Calculated properties

Formula & Symmetry & System & Theory & Remark & Result \\
\hline
aqueous cleavage of the Si-O bond of Si(OH)3-OSi(OH)3 (a cluster model of SiO2) by water (helped by acetic acid) & - & 3 extra explicit H2O, [etchant] = 1 M, associative pathway & ωB97M-V/C-PCM//B3LYP-D4 & this method missed its lab check & Gibbs energy of the reactant complex relative to the separated reactants (25 °C) 7.7 kJ/mol; Gibbs energy of the first transition state relative to the separated reactants (Si-O forms and 2 H transfers, 25 °C) 83.5 kJ/mol; Gibbs energy of the first intermediate relative to the separated reactants (adduct, 25 °C) 74.7 kJ/mol; Gibbs energy of the second transition state relative to the separated reactants (2 H transfers, 25 °C) 90.5 kJ/mol; Gibbs energy of the second intermediate relative to the separated reactants (adduct, 25 °C) 66.7 kJ/mol; Gibbs energy of the product complex relative to the separated reactants (25 °C) 24.8 kJ/mol \\
isolated neutral Mn–Br atom pair & - & CM-frame energies, classical scattering off the repulsive wall of the lowest electronic state found & scalar-relativistic MP2 & not checked against measurements; less sure, as one determinant describes the pair poorly & momentum-transfer cross section (at 100 eV) 3.82 Å²; momentum-transfer cross section (at 300 eV) 2.37 Å²; momentum-transfer cross section (at 1000 eV) 1.26 Å² \\
Al(CH3)3(ads) → Al(CH3)2(ads) + CH3(ads) on Al-terminated theta-CuAl2(001) & - & - & RPBE//rev-vdW-DF2 & - & activation barrier from the adsorbed reactant 0.29 eV; energy of the transition state relative to the gas-phase reactant 0.08 eV \\
Mo (molybdenum) & No. 229 & Te_Mo at the (112) CTB & r2SCAN meta-GGA & - & Bader charge of Te (on the site nearest the fault plane) -0.69 e; distance from Te to its nearest atom (on the site nearest the fault plane) 2.782 Å; Bader charge of Te (far from the fault) -0.68 e; distance from Te to its nearest atom (far from the fault) 2.784 Å; relaxation volume (far from the fault) 4.0 Å³ \\
gaseous Y(iBu)3 & - & - & PBE0-D3(BJ) & - & shortest Y-C distance (centre to ligand) 2.342 Å; longest Y-C distance (centre to ligand) 2.353 Å; intrinsic atomic orbital charge on the central Y 1.16 e; Bader charge on the central Y 1.95 e \\
Pd2Si (palladium silicide) & No. 189 & - & LAK & not checked against measurements & product ρλ of resistivity and mean free path (constant mean free path, along a) 21.3 ×10⁻¹⁶ Ω m²; product ρλ of resistivity and mean free path (constant mean free path, along c) 14.4 ×10⁻¹⁶ Ω m²; product ρλ of resistivity and mean free path (constant mean free path, averaged over directions) 18.3 ×10⁻¹⁶ Ω m² \\
rupture of the Ti–O linkage of Ti(OH)3-OTi(OH)3 (a molecular model of TiO2) in water on attack by HO2⁻ (whose O–O linkage stays intact) & - & 3 additional explicit water molecules, 1 M etchant, pathway in which the metal first binds the incoming group & B3LYP-D4/C-PCM & this method missed its lab check; the metal has fewer neighbors than in many solids, so may react far more easily than its film; the metal may hold too few waters; ωB97M-V's barriers on metals are below measured ones; forms with a further bridge, which can be much lower, were left out & Gibbs energy rise at 25 °C (between the two points that set ωB97M-V's barrier) 52.0 kJ/mol \\
ScSi (scandium monosilicide) & No. 63 & 0.2 at% Sc above stoichiometry & RPBE + transition-state theory with r²SCAN vibrations & the same calculation in r2SCAN missed its lab check on diffusion in compounds; a lower path may exist & Arrhenius activation energy at 300 °C of the net-transport (not tracer) diffusivity of Si (along b) 3.46 eV; log10 of the net-transport (not tracer) diffusivity of Si in cm²/s at 100 °C (along b) -48.1; log10 of the net-transport (not tracer) diffusivity of Si in cm²/s at 300 °C (along b) -31.8; log10 of the net-transport (not tracer) diffusivity of Si in cm²/s at 400 °C (along b) -27.3 \\
oxygen vacancy near the a-Al2O3/a-InGaZn4O7 interface & - & distance from interface 2 into the amorphous Al2O3: 0.4 Å & TASK & one site in one model; shallow levels aren't counted; a nearby site is lower; a lower state of another sort isn't counted; includes a wider rearrangement of the stack; a lower structure may be missing & stable charge with the Fermi level at the VBM of amorphous InGaZn4O7 2 e; stable charge with the Fermi level at the CBM of amorphous InGaZn4O7 0.00 e \\
gaseous P(NH2)2 & - & name: diamidophosphorus & CCSD(T)//ωB97X-D3(BJ) & not checked against measurements & vertical ionization energy 6.76 eV; adiabatic ionization energy 6.02 eV; adiabatic electron affinity 0.36 eV; anion vertical detachment energy 0.78 eV \\
reaction RuCl2(CO)3(g) + Si2H6(g) → Ru(SiH3)Cl(CO)3(g) + SiH3Cl(g) & - & - & ωB97X-D3(BJ) & - & Ru-Cl distance (reacting bond in the first reactant) 2.31 Å; Ru-Cl Mayer bond order (reacting bond in the first reactant) 0.95; Hirshfeld charge on the Ru in the first reactant 0.39 e; Si-Si distance (reacting bond in the second reactant) 2.33 Å; Si-Si Mayer bond order (reacting bond in the second reactant) 0.95; Hirshfeld charge on the Si at the reaction site in the second reactant 0.2 e \\
OH-terminated amorphous SiO2 (4.1 OH nm⁻²) & - & MoF6 adsorbed on a full inhibitor layer of acetylacetone (enol) (bound by Hacac → C5H7O2* + H*; 0.7 per nm²), cell footprint 1.45 nm² & rev-vdW-DF2//r²SCAN+rVV10 & not checked against measurements; one patch of a glass that a learned potential made; the slab has a lower form & molecular adsorption energy (negative if bound) -0.59 eV \\
gas-phase dissociation InMe2(NH2)⁺ → InMe2⁺ + NH2 & - & - & ωB97M-V//ωB97X-D3(BJ) & not checked against measurements & dissociation energy at 0 K 1.06 eV \\
substrate-free HfO2 film with a thickness of 5 cation layers, cut parallel to the (111) plane of the polar Pca21 crystal & - & polar c axis, 1 × (3 O → 2 N) per 45 Å² cell on each surface & r²SCAN+rVV10 & not checked against measurements; the k-mesh can miss a band edge & ionisation energy (polarization's positive face) 5.67 eV; ionisation energy (polarization's negative face) 6.43 eV; electron affinity (polarization's positive face) 2.32 eV; electron affinity (polarization's negative face) 3.08 eV; computed band gap (counting any surface states) 3.35 eV \\
molecular O2 interstitial defect in a-In2O3 & - & charge -2, as a peroxide ion, with O bonded to In at 2.19 Å, In at 2.36 Å, and O bonded to In at 2.19 Å, In at 2.26 Å, In at 2.55 Å & r2SCAN meta-GGA & a learned potential made the glass; in a larger cell the conduction band may take its electrons & O-O bond length 1.465 Å; highest harmonic wavenumber of the defect's atoms, with the host held 904 cm-1; mean Bader charge of that O -0.71 e \\
*BH2F → *BHF + *H over Ru(0001) & - & - & r²SCAN+rVV10//rev-vdW-DF2 & the same calculation in rev-vdW-DF2 missed its lab check; a reactant or product has no intact minimum & energy of the transition state relative to the gas-phase reactant -2.46 eV \\
gas-phase dissociation Hf(iPr)Cl3⁻ → HfCl3⁻ + iPr & - & - & ωB97M-V//ωB97X-D3(BJ) & not checked against measurements & dissociation energy at 0 K 2.48 eV \\
Ca-Hf co-doped wurtzite AlN with 16.7% Ca and 16.7% Hf on the cation sites & - & (0001) monodomain film, in-plane biaxial strain +1%, a single quasi-random Al32Ca8Hf8N48 configuration & DFT-LDA & the same calculation in r2SCAN+rVV10 missed its lab check & piezoelectric constant d33,f of a clamped film (along its normal) 11.80 pm/V \\
amorphous indium zinc oxide with an atomic In:Zn ratio of 1:5 & - & Zn atom (neighbours O at 1.90, 1.96 and 2.03 Å; H at 1.66 Å; nearest metal Zn at 2.71 Å; 1.66 Å from the defect) at interstitial H (charge -1; as H on metal; nearest metals Zn at 1.7 Å, Zn at 1.9 Å, In at 2.5 Å, Zn at 2.6 Å and Zn at 2.7 Å) & LAK on r²SCAN geometries & such values missed their lab check; a learned potential made the glass; usually not the lowest form at this charge & quadrupole coupling C_Q of ⁶⁷Zn -25.3 MHz; field-gradient asymmetry η 0.83 \\
gas-phase dissociative ionization e⁻ + MgH(OMe) → Mg(OMe)⁺ + H + 2 e⁻ & - & - & r²SCAN-D4//ωB97X-D3(BJ) & not checked against measurements & thermochemical threshold energy at 0 K 10.27 eV \\
supported Pt_4 cluster on bare α-Al2O3(0001) & - & minimum-energy configuration found, non-reacted with the surface & r²SCAN+rVV10 & this method missed its lab check; the flat form isn't level & binding energy per atom against isolated adatoms (positive if bound) 1.68 eV; energy to detach one atom as an isolated adatom 2.43 eV; energy per atom relative to the bulk metal 1.98 eV; binding energy per atom against free atoms (positive if bound) 4.13 eV; energy to split into adsorbed clusters of 2 and 2 atoms 2.78 eV \\
the gas-phase dissociative ionization e⁻ + SiH2FI → SiH2I⁺ + F + 2 e⁻ & - & - & PBE0-D3(BJ)//ωB97X-D3(BJ) & not checked against measurements & thermochemical threshold energy at 0 K 13.88 eV \\
oxygen vacancy in a metal-insulator-metal structure with amorphous Al2O3 and Pt(111) electrodes & - & interface #1, 7.5 Å from the electrode's outermost atomic layer, in amorphous Al2O3, CN = 3 (Al), 9.9×10¹³/cm² & LAK & one site in one model; includes another atom's leaving its site; run without spin & number of Bader electrons that the electrode gains from the defect 1.17 \\
the reaction Rh(CH2CHCH2)* + H* → Rh* + CH3CHCH2* on Rh(211) & - & - & rev-vdW-DF2 & this method missed its lab check & activation barrier from the separately adsorbed reactants 0.65 eV \\
polar orthorhombic ZrO2 (space group 29) with cation-site Gd at 6.25% and compensating O vacancies on 1.56% of the O sublattice & - & uniform cation-plane-crossing switching path through Pbcm (oxygen crosses), (111) film, ε_biax = -2%, one quasirandom Zr30Gd2O63 cell & HSE06 on r²SCAN+rVV10 geometries & not checked against measurements; the polar phase is strongly distorted & switching barrier 176.3 meV per formula unit \\
wurtzite Ga0.75Sc0.25N with Al on 25% of the cation sites & - & stress-free, one quasi-random Ga24Sc12Al12N48 cell, single domain & DFT (PBEsol) & not checked against measurements & piezoelectric constant e33 1.76 C/m²; piezoelectric constant e31 -0.58 C/m²; piezoelectric constant e15 -0.27 C/m²; piezoelectric constant e31,f of a clamped film -1.42 C/m² \\
Sb substituting for Si at the coincidence interface of tetragonal MoSi2(110) with Si-terminated 3C-SiC(111) & - & one solute atom per 0.71 nm², matched at 4:9 surface cells, rotated by 0.1°, SiC strained by -2% and -2.3% & r2SCAN meta-GGA & this method missed its lab check; an idealized interface, with no sites tried inside the SiC & Rice-Wang change in the work of separation per solute atom (negative if embrittling) (solute on the MoSi2 fracture surface) -1.38 eV; change in the work of separation per area (solute on the MoSi2 fracture surface) -0.31 J/m² \\
amorphous In-Ga-Zn-O (In:Ga:Zn = 4:1:1) & - & hydroxyl's O at an O vacancy holding two H (charge +2) & r²SCAN ΔSCF & a learned potential made the glass; without the cell's charged background, about 0.2 eV higher per unit of positive charge; some sites include a lasting rearrangement of the glass & core-level O 1s binding-energy shift (relative to its element's mean in the defect-free film, mean over 4 sites) 1.42 eV; core-level O 1s binding-energy shift (relative to its element's mean in the defect-free film, lowest of 4 sites) 1.24 eV; core-level O 1s binding-energy shift (relative to its element's mean in the defect-free film, highest of 4 sites) 1.79 eV \\
substitutional F at the O site in a-InGaZnO with In:Ga:Zn = 3:2:1 & - & oxygen site, original nearest neighbors: Ga 2.00 Å, In 2.15 Å, In 2.17 Å, In 2.23 Å & DD-PBE0 & a learned potential made the glass; not checked against measurements; one site in one model & reaction energy of filling the O vacancy (negative if favourable) (from ½F2, charge 0 when empty and +1 when filled, Fermi level at the conduction band minimum) -4.51 eV; reaction energy of filling the O vacancy (negative if favourable) (from ½F2, charge +2 when empty and +1 when filled, Fermi level at the conduction band minimum) -4.58 eV \\
CuAl & C2/m & (110) surface, outer planes as cut: Al/Cu/Al/Al at depths of 0.0/0.4/0.8/1.3 Å, axes: 12.1 × 4.1 × 6.9 Å & optB88-vdW//rev-vdW-DF2 & not checked against measurements; the surface reconstructs far from this termination & surface energy (at mid-range chemical potentials) 1.43 J/m2 \\
gas-phase dissociation SiMe3(NEt2)⁺ → SiMe3 + NEt2⁺ (rearranged) & - & - & ωB97M-V//ωB97X-D3(BJ) & not checked against measurements & dissociation energy at 0 K 1.82 eV \\
Ni3InN & Pm-3m & r2SCAN structure & DFT (PBEsol) & - & mean Fermi velocity 3.45 ×10⁵ m/s \\